DFT results

| Formula | System | Functional | Remark | Result |
|---|---|---|---|---|
| Pca2_1 HfO₂ (111) slab in vacuum (5 cation layers) | polar axis along c, N substituted for O on the positive face and F for O on the negative face, 1 of each per 45 Å² cell | one-shot HSE06 on r2SCAN+rVV10 orbitals and geometries | not checked against measurements; the k-mesh can miss a band edge | bulk-referenced electron affinity (positive polarization face) 1.41 eV; depth of the bulk conduction band minimum below the vacuum level of the negative polar face 1.79 eV |
| isolated slab with 6 metal-atom layers built from bulk non-polar Pbcn ZrO₂ in the (100) orientation | 5.0 × 5.6 × 5.2 Å cell setting, +3% equibiaxial strain, adsorbate-free | one-shot HSE06 on r2SCAN+rVV10 orbitals and geometries | not checked against measurements; the Pbcn crystal isn't quite a minimum; the k-mesh can miss a band edge | electron affinity from the bulk CBM, averaged over both surfaces 2.56 eV |
| unsupported 2-cation-layer Hf₀.₅Zr₀.₅O₂ (110) slab cleaved from the tetragonal P42/nmc phase | indices based on a 3.6 × 3.6 × 5.2 Å unit cell, layered Hf/Zr ordering, 2 adsorbed H₂O per face, 26 Å² surface cell | one-shot HSE06 on r2SCAN+rVV10 orbitals and geometries | not checked against measurements; sensitive to the arrangement of H; the k-mesh can miss a band edge | electron affinity from the bulk CBM, averaged over both surfaces 0.58 eV |